Calculated properties

rock-salt TiN (Fm-3m), no spin; r²SCAN; density: 5.42 g/cm³; cohesive energy: 6.68 eV/atom; states at Fermi level: 0.407 per eV per atom; vs measured: TiN (Fm-3m): density = 5.43 g/cm³ (theoretical density); TiN (cubic, Fm-3m): cohesive energy = 6.63 eV per atom (atomization energy from thermochemical data at 298 K)
spinel Y2ZnS4; r²SCANh; net moment: 0.00 μB/atom
Zn16Se15Br (#8); PBEsol; bulk modulus: 58 GPa
Cu64O (Fm-3m), no spin; r²SCAN; density: 9.11 g/cm³; cohesive energy: 3.88 eV/atom; states at Fermi level: 0.236 per eV per atom
V3CAs(130) (#63); r²SCAN; surface energy: 1.35 J/m2
BaCu2O2 (#141); derived from a search for surface states (r²SCAN+rVV10); share of the crystal's semilocal gap that the face keeps: 85 %
MnGe2 (I4/mcm); r²SCAN; elongation of the equilibrium shape: 1; flatness of the equilibrium shape: 1.03; mean surface energy of the equilibrium shape: 0.89 J/m²; formation energy of a 5 nm particle: 0.180 eV per atom
BaGa2As2 (#14); r²SCAN; density: 5.44 g/cm³; energy above competing phases: -29 meV/atom; cohesive energy: 3.49 eV/atom; vs measured: BaGa2As2 (phase not stated): density = 5.53 g/cm³ (200 K, calculated from X-ray cell)